Computed values

crystal	system	functional	remark	result
c-Si	substitutional B paired with substitutional N (B_Si–N_Si), charge -1, C3v symmetry, local vibrational mode: the 2nd highest of 2, 2-fold degenerate	HSE06 at r2SCAN's lattice	-	harmonic frequency calculated in the 64-atom host supercell with one k-point 677 cm⁻¹
α-cristobalite SiO2(101) surface with 4.9 single silanol groups per nm²	band of the Si-O stretch of OH bonded to Si (mixed with the motion of the slab's own bonds; one mode per cell) at the reacting site before the step O-SiH2I* + H2O → O-SiH2(OH)* + HI (earlier: SiH2I2 binds at O-H and loses I as HI), 1.6 nm² cell	rev-vdW-DF2	such values missed their lab check in r2SCAN+rVV10	band position (harmonic approximation) 912 cm⁻¹
β-Si3N4(0001) with 6.0 NH2 and 6.0 NH per nm²	band of the bend of NH bonded to two Si (mixed with the umbrella of CH3 bonded to Si; one mode per cell) at the reacting site after the step N-H* + SiMe3(NMe2) → N-SiMe2(NMe2)* + CH4, 1.5 nm² cell	PBEsol	such values missed their lab check in r2SCAN+rVV10; the product may have lower forms	band position (harmonic approximation) 1217 cm⁻¹